At the r²SCAN+rVV10 level, KNaBe2F6 (space group P1) shows a static dielectric constant of 4.2.
According to r²SCAN+rVV10, TlLiCl4 (space group I-4, No. 82) has a static dielectric constant of 6.2.
According to HSE06, La2Cu2O2SeS (space group P4mm) has a static dielectric constant of 19.6.
At the r²SCAN level, Rb2GeF6 (space group P63mc) shows a static dielectric constant of 5.5.
At the r²SCAN level, Ti2DyLiO6 (space group Pmc2_1, No. 26) shows a static dielectric constant of 29.6.
At the r²SCAN level, Na3AlP2O8 (space group C2/c, No. 15) shows a static dielectric constant of 8.4.
At the r²SCAN level, Mg5Ca7Te4O24 (space group R3, No. 146) shows a static dielectric constant of 26.0.
According to r²SCAN+rVV10, AlHgS2 (space group P2_1/c, No. 14) has a static dielectric constant of 11.4.
According to r²SCAN+D4, ScSF (space group C2/m, No. 12) has a static dielectric constant of 15.4.
According to r²SCAN, NaGaO2 (space group R-3m) has a static dielectric constant of 10.3.
According to r²SCAN+rVV10, LiMg2SbTe (space group P3m1) has a static dielectric constant of 18.7.
According to PBEsol, orthorhombic NaBF4 has a static dielectric constant of 4.7.
At the r²SCAN+rVV10 level, Mg2CuCsTe3 (space group Ama2, No. 40) shows a static dielectric constant of 11.2.
At the PBEsol level, TaTiScO6 (space group C2/m, No. 12) shows a static dielectric constant of 58.0.
At the r²SCAN+D4 level, TaCO4 (space group Cmmm) shows a static dielectric constant of 19.3.
At the r²SCAN level, CuAsP (space group P2_1/c, No. 14) shows a static dielectric constant of 17.7.